First-principles data

* Ga5Os3Y4 (space group P-1): r2SCAN total magnetic moment per atom 0.00 μ_B/atom
* LuNaO2 (space group C2/c): r²SCAN+rVV10 total magnetic moment per atom 0.00 μ_B/atom
* K3NiF6 (space group C2/m): r²SCAN+U total magnetic moment per atom 0.30 μ_B/atom
* cubic AgCl6Cs2Sb: HSEsol total magnetic moment per atom 0.00 μ_B/atom